First-principles data

compound & space group & method & rigidity modulus [GPa] & Young's modulus E [GPa] & ν & density ρ [g/cc] & bulk modulus [GPa] & AU & expt. \\
\hline
C₁₇H₁₇NO₄Zn & C2, no. 5 & r2SCAN+rVV10 & 4.9 & 13.0 & 0.32 & 1.58 & 11.6 & 1.9 & - \\
RuPtSr₂O₆ & C2/m, no. 12 & r2SCAN & 47.7 & 128 & 0.34 & 6.96 & 124 & 2.6 & - \\
Pd₅CrP & P4/mmm, no. 123 & r2SCAN & 60.6 & 163 & 0.34 & 9.79 & 171 & 0.67 & - \\
Ca3Zn8In3 & Immm & r2SCAN & 30.5 & 77.8 & 0.27 & 5.78 & 57.5 & 1.0 & - \\
Pt₂RuNb & P4/mmm, no. 123 & r2SCAN & 149 & 380 & 0.28 & 16 & 286 & 0.29 & - \\
α-protactinium metal & - & r2SCAN & 46.6 & 121 & 0.30 & 15.7 & 100 & 3.1 & density 15.37 g/cm³ (α, 298 K), bulk modulus 118 GPa (Pa-I, body-centered tetragonal, 298 K, isothermal, Birch-Murnaghan fit, high-pressure X-ray diffraction) \\
Ca2AgRh3O8 & R3m & r2SCAN & 36.1 & 99.6 & 0.38 & 5.74 & 140 & 1.3 & - \\
InScLa & P4/nmm, no. 129 & r2SCAN & 16.4 & 44.4 & 0.35 & 5.48 & 50.0 & 2.5 & - \\
GaZr₂Ge₃ & Amm2, no. 38 & r2SCAN & 82.2 & 200 & 0.21 & 7.18 & 115 & 0.30 & - \\
ZrCo₄Cu₃O₁₂ & Im3̄, no. 204 & r2SCAN+U & 124 & 319 & 0.29 & 6.66 & 248 & 0.02 & - \\
CrScTeO₆ & P3̄1c, no. 163 & r2SCAN+U & 96.7 & 246 & 0.27 & 5.28 & 173 & 0.22 & - \\
Au₂AgY & Fm3̄m, no. 225 & r2SCAN & 15.3 & 43.8 & 0.43 & 12.1 & 102 & 4.9 & - \\
PdMg₂Si₂ & P4/mbm, no. 127 & r2SCAN & 27.4 & 75.3 & 0.37 & 4.19 & 96.8 & 7.3 & - \\
Sr2Rh2Cu3 & C2/m & r2SCAN & 28.1 & 75.0 & 0.33 & 6.83 & 72.9 & 3.1 & - \\
AuAs₃Te₄ & I4/mmm, no. 139 & r2SCAN+rVV10 & 27.7 & 73.9 & 0.33 & 7.83 & 74.5 & 1.9 & - \\
InPd₆Zr & P4/mmm, no. 123 & r2SCAN & 71.5 & 188 & 0.32 & 11 & 171 & 0.35 & - \\